Simulation summary

We ran r²SCAN on HSE06 geometries on silver at an interstitial site in α-Al2O3 (charge +2, spin 1/2, about Ci symmetry, nucleus: O with 4 Al at 1.84 to 1.98 Å, 4.63 Å from the atom with the most spin, mean of 2 alike) and found that its CQ(¹⁷O) is 2.22 MHz and its spin density integrated over the atom's Voronoi cell is 0.007 electrons.

We ran r²SCAN on HSE06 geometries on the titanium-aluminum pair (Ti_Mg–Al_Mg) in rock-salt MgO (charge 0, spin 3/2, about C2v symmetry, nucleus: O with 1 Al at 1.99 Å and 5 Mg at 2.09 to 2.22 Å, 4.63 Å from the atom with the most spin, mean of 2 alike) and found that its CQ(¹⁷O) is -1.62 MHz and its spin density integrated over the atom's Voronoi cell is 0.003 electrons.

When the sulfur-barium pair (S_O–Ba_Hf) in monoclinic HfO2 in P2_1/c, monoclinic (charge -1, spin 1/2, on the O site with 3 Hf at a mean 2.08 Å, about C1 symmetry, nucleus: O with 3 Hf at 2.10 to 2.15 Å, 2.54 Å from the atom with the most spin) is calculated with r²SCAN on HSE06 geometries (remark: this charge is never the stable one), the CQ(¹⁷O) is 1.51 MHz and the spin density integrated over the atom's Voronoi cell is 0.052 electrons.

When Au on Hf's site in HfZrO4 in Pc (polar orthorhombic phase, Hf and Zr in alternate (001) planes, charge 0, spin 1/2, about C1 symmetry, nucleus: O with 2 Hf at 2.04 to 2.12 Å and 1 Zr at 2.16 Å, 2.52 Å from the atom with the most spin) is calculated with r²SCAN on HSE06 geometries, the CQ(¹⁷O) is 1.24 MHz and the spin density integrated over the atom's Voronoi cell is 0.061 electrons.

We ran r²SCAN on HSE06 geometries on the vacancy-lanthanum pair (Vac_O–La_Hf) in HfSiO4 in I4_1/amd, tetragonal (charge -2, spin 1/2, about Cs symmetry, nucleus: O with 1 Si at 1.70 Å and 2 Hf at 2.09 to 2.28 Å, 2.28 Å from the atom with the most spin) and found that its CQ(¹⁷O) is -2.29 MHz and its spin density integrated over the atom's Voronoi cell is 0.007 electrons.

When the calcium-carbon pair (Ca_Zr–C_O) in monoclinic ZrO2 (charge -1, spin 1/2, on the O site with 3 Zr at a mean 2.09 Å, about C1 symmetry, nucleus: O with 3 Zr at 2.04 to 2.16 Å, 2.74 Å from the atom with the most spin) is calculated with PBEsol on HSE06 geometries (remark: the sign means little, as η is near 1), the CQ(¹⁷O) is 0.32 MHz.

When the zinc-iron pair (Zn_Ga–Fe_Ga) in beta-Ga2O3 in C2/m, monoclinic (charge -1, spin 5/2, on the Ga site with 4 O at a mean 1.84 Å and the Ga site with 6 O at a mean 2.00 Å, about C1 symmetry, nucleus: O with 1 Fe at 1.88 Å, 1 Ga at 1.89 Å and 1 Zn at 1.93 Å, 1.88 Å from the atom with the most spin) is calculated with r²SCAN on HSE06 geometries, the CQ(¹⁷O) is 2.98 MHz and the spin density integrated over the atom's Voronoi cell is 0.227 electrons.

When molybdenum incorporated on the zinc sublattice in B4 ZnO (charge +3, spin 1/2, about Cs symmetry, nucleus: O with 3 Zn at 1.95 to 1.98 Å and 1 Mo at 2.16 Å, 2.16 Å from the atom with the most spin) is calculated with HSE06 (remark: the sign means little, as η is near 1), the CQ(¹⁷O) is 0.47 MHz and the EFG asymmetry parameter η is 1.